Task: estimate the RPBE-D3//r²SCAN+rVV10 result for O$_2$ on α-quartz SiO$_2$(0001) with 9.7 F per nm² (molecularly adsorbed at 0.70 per nm²) (remark: not checked against measurements).
Answer: adsorption energy, defined as E(adsorbate/surface) − E(surface) − E(free adsorbate) -0.08 eV

Q: What does RPBE//rev-vdW-DF2 give for CH$_2$CH$_2$I on CH$_2$CHCHCH$_2$-precovered Ru(0001) (2.0 CH$_2$CHCHCH$_2$/nm²) (cell cross-section 1.02 nm^2) (remark: the same calculation in rev-vdW-DF2 missed its lab check on clean surfaces; an adsorbed state may be short-lived)?
A: The formation energy taking CH$_4$(g), HI(g) and H$_2$(g) as reference states is 2.23 eV.